Q: What does r2SCAN + T-matrix and Boltzmann transport give for substitutional rhenium on the carbon site (ReC) in beta-carborundum (net charge +1, 2 unpaired e⁻, Re relaxes away from the ideal site, 1E20 defects/cc, no scattering by free electrons or holes) (remark: this method missed its lab check on dopants that give free carriers; leaves out scattering by the defect's spin or reorientation)?
A: The κ_lat at room temperature with the defects modeled as pure mass disorder is 168 W m-1 K-1.

Task: estimate the DD-PBE0 on HSE06 geometries result for Al on Ge's site next to Hf on Ge's site in alpha-quartz GeO2 (P3121) (charge 0, spin 1/2, about C1 symmetry, nucleus: O with 1 Al at 1.81 Å and 1 Hf at 2.03 Å, with the most spin) (remark: HSE06, which gave the structure, may spread the hole too far).
Answer: ¹⁷O hyperfine coupling (A_xx + A_yy + A_zz)/3 -49.7 MHz, A_dip(¹⁷O) (A∥ = A_iso + 2A_dip) -115 MHz, ¹⁷O nuclear quadrupole coupling e²Qq/h -13.6 MHz and integrated spin magnetization in the atom's Voronoi volume 0.774 electrons

Task: estimate the r2SCAN+rVV10 result for wurtzite-type AlN with gallium substituted on 4.17% and yttrium on 4.17% of the cation sites (zero pressure, single Al44Ga2Y2N48 SQS realization, lowest switching path found with all atoms free to move independently, 48 f.u.) (remark: not checked against measurements).
Answer: polarisation switching barrier 86.1 meV per formula unit

Q: What does ωB97X-D3(BJ) give for an intermediate complex in the gas-phase conversion of In(CH3)3 and Si2Cl6 into In(SiCl3)(CH3)2 and SiCl3CH3 (singlet, whose only reacting bonds are the old Si-Si and the new Si-C)?
A: The r(In–C) of the scissile bond is 2.86 Å, the MBO of the In–C bond that breaks in the reaction is 0.18, the length of the silicon–silicon bond that breaks during the reaction is 2.42 Å, the Mayer index for the Si–Si bond that undergoes scission is 0.79, the In–Si distance (bond formed in the reaction) is 3.66 Å and the In–Si Mayer BO (bond made in the reaction) is 0.00.

Task: estimate the HSE06 hybrid DFT result for a near-interface O_i at the GaN(0001)/HfO2 interface (5.4 Å into the GaN from interface 2, the N face, (000-1), of GaN against HfO2, bonded to 4 Ga at charge +2, bonded to 2 Ga + 1 N at charge 0) (remark: one site in one model; a metastable level; includes a wider rearrangement of the stack; the defect moves or rebonds away from this site; this method missed its lab check; includes rebonding).
Answer: vertical trap level above E_V of GaN, charge state +1 → 0 2.98 eV, E_rel (q: +1 → 0, after the vertical transition) 1.67 eV, vertical trap level above E_V of GaN, charge state 0 → +1 -0.22 eV, E_rel (q: 0 → +1, after the vertical transition) 1.53 eV and ΔQ = (Σ m_i ΔR_i²)^½ between charge states +1 and 0 20.0 amu^½ Å

Q: What does LAK on r2SCAN geometries give for a Ga atom (with a share of the trapped electrons; neighbours O at 1.95, 1.97 and 2.00 Å; H at 1.77 Å; nearest metal Ga at 2.52 Å; 1.34 Å from the defect) at an O vacancy holding one H (charge -1; as H on metal; the missing O was bonded to 1 In and 2 Ga; nearest metals Ga at 1.3 Å, Ga at 2.0 Å, In at 2.2 Å, Ga at 3.5 Å and Ga at 3.6 Å) in amorphous In-Ga-O with In:Ga = 1:5 (remark: such values missed their lab check; a learned potential made the glass; metals trap two of the electrons, and in HSE06 such forms are almost never as stable as charge +1)?
A: The nuclear quadrupole coupling constant C_Q of ⁷¹Ga is 18.6 MHz and the quadrupolar asymmetry parameter η_Q is 0.81.

Task: estimate the ωB97M-V//ωB97X-D3(BJ) result for the gas-phase dissociative ionization e⁻ + Zr(OMe)4(NHMe2) → Zr(OMe)4 + HNMe2⁺ + 2 e⁻ (remark: not checked against measurements).
Answer: 0 K thermochemical threshold energy 8.90 eV

Q: What does r2SCAN+rVV10 give for the reaction O-AlMe(OiPr)* + O → O-AlMe(OCMe2)* + OH (hydrogen abstraction by a radical; following O-H* + AlMe2(OiPr) → O-AlMe(OiPr)* + CH4; the grafted Al is bonded to one O and one OH of the surface) on hydroxylated α-Al2O3(0001), with 15.3 bridging OH per nm² (cell area 1.37 nm²)?
A: The position of the slab's highest filled level on the vacuum scale prior to the reaction step is -5.76 eV and the slab LUMO energy relative to vacuum before the reaction step is -0.89 eV.